Within r2SCAN+rVV10, AlPS4 (space group I222) is found to have a single-crystal elastic constant C44 of 10.1 GPa, a single-crystal elastic constant C55 of 8.3 GPa and a single-crystal elastic constant C66 of 2.4 GPa.